formula & symmetry & case & method & remark & result \\
\hline
La5As4Bi & R-3m & neutral La vacancy (site 1 of 3), 40-atom cell, from the pure elements & vdW-DF2 & doubtful: it includes the strain energy of another functional's geometry & formation energy 5.64 eV \\
CoV & P63/mmc & - & DFT (PBEsol) & - & volume 11.5 Å³/atom \\
TiTa2Si2C5 & P3m1 & - & r2SCAN meta-GGA & - & density of states within about 0.4 eV of the Fermi level 0.303 states/eV per atom \\
Cu2RbBr3 & Cmcm & S_Br defect (4-fold site), 1 in 12 & r2SCAN+D3(BJ) & - & net spin moment of the cell 1 μB; largest spin moment on one atom 0.147 μB \\
Cu6Pd6Y & C2/m & V_Cu× defect (site 1 of 2), 26-atom cell, from the pure elements & r2SCAN+D3(BJ) & - & formation energy 1.37 eV \\
BiSnGa & I4mm & (100) surface, 12.0 Å film & HSE06 hybrid DFT & - & calculated band gap 0.00 eV \\
Ge5Si4C & R3m & (11-20) surface, 5.7 Å film & DFT-LDA & - & density of states within about 0.2 eV of the Fermi level 0.235 states/eV per atom \\
In4Pd3Pt & R-3m & H_i× defect, 32-atom cell & HSE06 hybrid DFT & - & density of states within about 0.4 eV of the Fermi level 0.268 states/eV per atom \\
Sc2AgAuSn2S8 & Imm2 & - & MACE-MPA-0+D3(BJ) (machine-learned potential) & - & shear modulus (Hill average) 19.63 GPa; Young's modulus (Hill average) 54.69 GPa; highest zone-centre vibration of the computed cell 360.9 cm⁻¹; energy of mixing from ScAgSnS4 and ScAuSnS4 in the Imma structure -2.211 meV/atom; Poisson's ratio (Hill average) 0.393; longitudinal speed of sound in a polycrystal 4.779 km/s \\
ThNI & - & Br substituting for I in a sheet, 12.5% Br & HISS+SOC & - & electron affinity 2.47 eV \\
Sc4Ir3Ag & P4/mmm & neutral Ag vacancy, 32-atom cell, from the pure elements & DFT-LDA & doubtful: it includes the strain energy of another functional's geometry & formation energy 1.61 eV \\
Ni6Nb2Ta5 & - & (10-11) surface slab, about 8 Å thick (on the ordered crystal's own axes), with V for the outermost Nb & HSE06 hybrid DFT & - & density of states within about 0.2 eV of the Fermi level 0.704 states/eV per atom \\
Ni5As2 & Ibam & - & PBEsol+DMFT & - & calculated band gap 0.00 eV \\
BiCoZr3 & P21/m & (010) surface, 7.9 Å film & MACE-MPA-0 (machine-learned potential) & - & surface energy 1.35 J/m2 \\
AlCu4WTi2 & P21/m & (010) surface, 8.3 Å film & r2SCAN meta-GGA & - & surface energy 2.11 J/m2 \\
CoFCl & - & V_Co× defect in a sheet, 36-atom cell & r2SCAN meta-GGA & doubtful: it relaxed to a cell whose proportions differ from the given one's by over 8% & net spin moment of the cell 35 μB; largest spin moment on one atom 2.760 μB \\